compound; symmetry; system; functional; remark; result
intermetallic RuAl; Pm-3m, #221; substrate-free layer, 1.48 nm thick, parallel to the (110) plane, [001] transport, 7 ML slab, 300 K; PBEsol + non-self-consistent spin-orbit coupling on rescaled r²SCAN geometries; "not checked against measurements; functionals differ widely on its moments"; "ballistic conductance per unit width 20.9 G₀/nm; Sharvin conductance per unit area 1.10 ×10¹⁵ S/m²; Sharvin conductance per unit area relative to the bulk value 0.871; ratio of electrical conductivity to that of the bulk for a common constant relaxation time 0.705"
Au; Fm-3m, #225; substrate-free layer, 0.95 nm thick, parallel to the (111) plane, [10-1] transport, 4 ML slab, 300 K; PBEsol + non-self-consistent spin-orbit coupling on rescaled r²SCAN geometries; not checked against measurements; "ballistic conductance per unit width at E − E_F = -0.2 eV 11.4 G₀/nm; ballistic conductance per unit width at E − E_F = -0.1 eV 11.5 G₀/nm; ballistic conductance per unit width at E − E_F = +0.1 eV 11.8 G₀/nm; ballistic conductance per unit width at E − E_F = +0.2 eV 12.0 G₀/nm"
W; Im-3m, #229; substrate-free layer, 1.83 nm thick, parallel to the (111) plane, [10-1] transport, 20 ML slab, 300 K; RPBE on rescaled r²SCAN geometries; not checked against measurements; "ballistic conductance per unit width 9.40 G₀/nm; Sharvin conductance per unit area 0.394 ×10¹⁵ S/m²; Sharvin conductance per unit area relative to the bulk value 0.481; ratio of electrical conductivity to that of the bulk for a common constant relaxation time 0.231"
Ag; Fm-3m, #225; substrate-free layer, 3.08 nm thick, parallel to the (100) plane, [011] transport, 15 ML slab, 300 K; r2SCAN; not checked against measurements; "ballistic conductance per unit width 35.2 G₀/nm; Sharvin conductance per unit area 0.887 ×10¹⁵ S/m²; Sharvin conductance per unit area relative to the bulk value 0.978; ratio of electrical conductivity to that of the bulk for a common constant relaxation time 0.917"
WC (tungsten carbide); P-6m2, #187; substrate-free layer, 1.85 nm thick, parallel to the (0001) plane, thickness 13 atomic layers, two W-terminated surfaces, T = 300 K, I ∥ [1-100]; r2SCAN; not checked against measurements; "ballistic conductance per unit width 7.82 G₀/nm; Sharvin conductance per unit area 0.328 ×10¹⁵ S/m²; Sharvin conductance per unit area relative to the bulk value 1.24; ratio of electrical conductivity to that of the bulk for a common constant relaxation time 1.25"
NbAs (niobium arsenide); I4_1md, #109; substrate-free layer, 0.69 nm thick, parallel to the (100) plane, [010] transport, 4 ML slab, 300 K; PBEsol on rescaled r²SCAN geometries; "not checked against measurements; a slightly lower magnetic state may exist"; "ballistic conductance per unit width 4.42 G₀/nm; Sharvin conductance per unit area 0.497 ×10¹⁵ S/m²; Sharvin conductance per unit area relative to the bulk value 9.16; ratio of electrical conductivity to that of the bulk for a common constant relaxation time 4.43"
Rh; Fm-3m, #225; substrate-free layer, 2.28 nm thick, parallel to the (100) plane, [001] transport, 12 ML slab, 300 K; PBEsol on rescaled r²SCAN geometries; not checked against measurements; "ballistic conductance per unit width 56.4 G₀/nm; Sharvin conductance per unit area 1.93 ×10¹⁵ S/m²; Sharvin conductance per unit area relative to the bulk value 0.804; ratio of electrical conductivity to that of the bulk for a common constant relaxation time 0.620"
intermetallic IrAl; Pm-3m, #221; substrate-free layer, 1.06 nm thick, parallel to the (110) plane, 5 layers of atoms, upper face decorated with ordered nitrogen adatoms (7.9 nm⁻²), J ∥ [001], T = 300 K; PBEsol + non-self-consistent spin-orbit coupling on rescaled r²SCAN geometries; not checked against measurements; "ballistic conductance per unit width 9.12 G₀/nm; Sharvin conductance per unit area 0.668 ×10¹⁵ S/m²; Sharvin conductance per unit area relative to the bulk value 2.05; ratio of electrical conductivity to that of the bulk for a common constant relaxation time 1.90; G_bal/G_bal,clean along the same crystal direction 0.896"
Ru; P6_3/mmc, #194; substrate-free layer, 1.71 nm thick, parallel to the (0001) plane, [11-20] transport, 8 ML slab, 300 K; PBEsol on rescaled r²SCAN geometries; not checked against measurements; "ballistic conductance per unit width at E − E_F = -0.2 eV 34.6 G₀/nm; ballistic conductance per unit width at E − E_F = -0.1 eV 33.8 G₀/nm; ballistic conductance per unit width at E − E_F = +0.1 eV 34.0 G₀/nm; ballistic conductance per unit width at E − E_F = +0.2 eV 35.2 G₀/nm"
NiAl; Pm-3m; free-standing 1.29 nm thick (100) film, 9 atomic layers, both faces Al-terminated, with 6.1 N atoms/nm² adsorbed in an ordered layer on the top face, 300 K, current along [010]; PBEsol on rescaled r²SCAN geometries; not checked against measurements; "ballistic conductance per unit width 13.8 G₀/nm; Sharvin conductance per unit area 0.832 ×10¹⁵ S/m²; Sharvin conductance per unit area relative to the bulk value 0.836; ratio of electrical conductivity to that of the bulk for a common constant relaxation time 0.723; G_bal/G_bal,clean along the same crystal direction 0.869"
MoSi2; I4/mmm; free-standing 1.19 nm thick (101) film, 12 atomic layers, both faces Si-terminated and cut 0.99 Å above the next Mo layer, 300 K, current along [1-1-1]; RPBE on rescaled r²SCAN geometries; not checked against measurements; "ballistic conductance per unit width 6.30 G₀/nm; Sharvin conductance per unit area 0.409 ×10¹⁵ S/m²; Sharvin conductance per unit area relative to the bulk value 2.81; ratio of electrical conductivity to that of the bulk for a common constant relaxation time 1.54"
Cu; Fm-3m, #225; substrate-free layer, 0.62 nm thick, parallel to the (111) plane, 3 layers of atoms, upper face decorated with ordered nitrogen adatoms (9 nm⁻²), J ∥ [1-21], T = 300 K; PBEsol on rescaled r²SCAN geometries; not checked against measurements; "ballistic conductance per unit width 6.20 G₀/nm; Sharvin conductance per unit area 0.779 ×10¹⁵ S/m²; Sharvin conductance per unit area relative to the bulk value 0.685; ratio of electrical conductivity to that of the bulk for a common constant relaxation time 0.359; G_bal/G_bal,clean along the same crystal direction 0.646"